HfIn [Pbcm], no spin by r2SCAN -> atomic volume 21.8 Å3/atom
Ag$_{2}$S$_{2}$O$_{5}$ [C2] by r2SCAN+rVV10 -> net magnetization 0.00 μB per atom
Cu2ZrO5 [Fdd2] by r2SCAN -> density ρ 5.55 g cm⁻³, energy relative to the most stable decomposition products 109 meV/atom, cohesive energy of the solid 5.15 eV/atom
YAgIn [Imm2], no spin by r2SCAN -> density ρ 7.31 g cm⁻³, cohesive energy of the solid 3.64 eV/atom, density of states at the Fermi level 0.408 per eV per atom
La2Co7 [R-3m] by r2SCAN -> maximum local moment m$_{max}$ 1.88 Bohr magnetons, μ_0M_s 0.81 T, magnitude of the spin polarisation P at the Fermi energy 69 %, min(E$_{non}$-FM) − E$_{FM}$ 13 meV per magnetic atom; vs experiment: La2Co7 (P63/mmc): saturation moment per atom = 0.733 μB
Sc$_{7}$N [Cmc2$_{1}$] by r2SCAN (remark: the magnetic order is undecided) -> maximum local moment m$_{max}$ 0.53 Bohr magnetons, μ_0M_s 0.36 T, magnitude of the spin polarisation P at the Fermi energy 12 %, min(E$_{non}$-FM) − E$_{FM}$ 3 meV per magnetic atom
Ti$_{9}$Rh$_{7}$Bi$_{8}$ [F$\bar{4}$3m] by r2SCAN+rVV10 -> atomic volume 20.4 Å3/atom
lithium nickel fluorosulfate [P$\bar{1}$] by r2SCAN+U -> stabilisation energy of spiral magnetic order with respect to the lowest-energy collinear order 0.0 meV per magnetic atom, angle away from parallel or antiparallel alignment for the spiral's nearest rotating spins 0.00 deg, turn angle per unit length of the magnetic spiral 0 ° per nm
W$_{3}$O$_{5}$ [Pnma] by HSE06 -> maximum local moment m$_{max}$ 0.40 Bohr magnetons, μ_0M_s 0.00 T, min(E$_{non}$-FM) − E$_{FM}$ -15 meV per magnetic atom
ScAl$_{4}$Bi [I4/mmm] by r2SCAN+rVV10 -> density ρ 4.83 g cm⁻³, cohesive energy of the solid 3.91 eV/atom, density of states at the Fermi level 0.292 per eV per atom
VMoS$_{4}$F [P1] by r2SCAN+rVV10 (remark: the magnetic order is undecided) -> net magnetization 0.12 μB per atom
GeRuO$_{3}$ [C2/c] by r2SCAN -> atomic volume 11.3 Å3/atom
PdPtZn$_{2}$ [I4/mmm], species: Zn, start: crystal by BEEF-vdW -> energy change ΔE$_{rxn}$ on separating out solid Zn 0.92 eV per Zn atom, first-step mass loss due to Zn release 7.6 %
Fe$_{3}$O$_{3}$(OH)$_{3}$·H$_{2}$O [P1] by derived from the RPA on the spins' coupling (on r2SCAN+U's orbitals) -> energy gain of the best antiparallel spin arrangement over parallel alignment in the random phase approximation 164 meV per magnetic atom
ScMoN$_{2}$ [P$\bar{4}$m2] by r2SCAN -> calculated lowest direct bandgap 0.36 eV
AuSbTe$_{3}$ [P$\bar{3}$m1] by r2SCAN+rVV10 -> atomic volume 28.3 Å3/atom